First-principles data

crystal; space group; system; method; remark; result; measured
tetragonal cadmium indium selenide; P4̄2m; +1% biaxial strain in the (001) plane; MACE-MPA-0 (machine-learned potential); -; cell volume per atom 31.1 Å^3/atom; -
rhombohedral InGaO₃; R3c; -; AM05; -; calculated minimum direct band gap 1.738 eV; InGaO3 (β-Ga2O3 type, C2/m): band gap = 3.3 eV (approximate)
monoclinic Y₂ScInN₄; C2/m; -; LDA; -; effective mass of electrons 0.37 m0; -
monoclinic InGa₃Al₂P₆; Pm; -; r2SCAN; -; calculated E_gap 1.81 eV; -
HfZr2TiSi4; Pm; +1.6% biaxial strain in the (100) plane; PBE; -; calculated E_gap 0.00 eV; -
orthorhombic Ag₅PS₄I₂; Amm2; -; PBEsol; without LO-TO splitting; highest optical phonon frequency at Γ 497 cm⁻¹; -
hexagonal CuCd₄As₃; P6̄m2; -; PBE+D3; doubtful: it includes the strain energy of another functional's geometry; formation energy from the elements 0.10 eV per atom; -
ZrSnTe4; -; sheet, -2% biaxial strain in its plane; MACE-MPA-0 (machine-learned potential); -; "elastic strain energy 5.643 meV/atom; average in-plane stress (tensile positive) -0.923 N/m"; -